Computed values

HISS gives In on Hf's site near the interface of amorphous HfO2 on amorphous InGa3Zn2O8 (2.2 Å into the amorphous HfO2 from interface 2, at a site bonded to 6 O) (remark: one site in one model; involves a charge at which the stack's own anions bond to each other; the same calculation in HSE06 missed its lab check) an effective Hubbard correlation energy U of the defect at charge 0 of -0.52 eV.
r2SCAN predicts that one C atom replacing Si in the vicinity of the SiO2/4H-SiC(1-100) interface (1.3 Å into the 4H-SiC from interface 2, at a site bonded to 3 C + 1 O) (remark: one site in one model; includes a wider rearrangement of the stack; its rebonding leaves an atom further out short of a bond; the same calculation in HSE06 missed its lab check) has an effective Hubbard correlation energy U of the defect at charge +1 of 1.16 eV.
HISS predicts that oxygen interstitial close to the SiO2/Si3N4 interface (1.5 Å into the amorphous Si3N4 from interface 2, bonded to 3 Si at charge +2, bonded to 2 Si at charge -2) (remark: one site in one model; includes a wider rearrangement of the stack; the defect moves or rebonds away from this site; its depth differs with its charge; the same calculation in HSE06 missed its lab check) has an effective Hubbard correlation energy U of the defect at charge 0 of 2.47 eV.
r2SCAN gives Hf-site Si near the a-HfO2/a-In3GaZn2O8 interface (0.2 Å into the amorphous In3GaZn2O8 from interface 1, at a site bonded to 6 O) (remark: one site in one model; includes a wider rearrangement of the stack; involves a charge at which the stack's own anions bond to each other; not converged with the cell's size; the same calculation in HSE06 missed its lab check) an effective Hubbard correlation energy U of the defect at charge +1 of -0.86 eV.
HISS predicts that a Ga vacancy near the interface of SiO2 on polar Al0.25Ga0.75N (5.8 Å into the Al0.25Ga0.75N from interface 1, the metal face, (0001), of Al0.25Ga0.75N against SiO2, at a site bonded to 4 N) (remark: one site in one model; the defect moves or rebonds away from this site; includes a wider rearrangement of the stack; not converged with the cell's size; an unsure charge correction; the same calculation in HSE06 missed its lab check) has an effective Hubbard correlation energy U of the defect at charge +3 of 0.97 eV.
TASK gives N-vacancy defect near the interface between Si3N4 and GaN(1-100) (1.3 Å into the amorphous Si3N4 from interface 2, at a site bonded to 3 Si) (remark: one site in one model; the defect moves or rebonds away from this site; not converged with the cell's size; the same calculation in HSE06 missed its lab check) an effective Hubbard correlation energy U of the defect at charge +2 of -0.24 eV and an effective Hubbard correlation energy U of the defect at charge +1 of 2.41 eV.
TASK gives interstitial H at the interface between SiO2 and Si0.75Ge0.25(110) strained to the Si lattice (0.4 Å into the amorphous SiO2 from interface 1, bonded to 1 Si at charge +1, bonded to 1 Si at charge -1) (remark: one site in one model; its rebonding leaves an atom further out short of a bond; the same calculation in HSE06 missed its lab check) an effective Hubbard correlation energy U of the defect at charge 0 of -1.01 eV.
TASK predicts that a single As vacancy near where Al2O3 meets the In-terminated (001) face of InAs (5.1 Å into the InAs from interface 1, the upper cation-terminated (001) face of InAs against Al2O3, at a site bonded to 4 In) (remark: one site in one model; the defect moves or rebonds away from this site; the same calculation in HSE06 missed its lab check) has an effective Hubbard correlation energy U of the defect at charge -2 of -0.31 eV.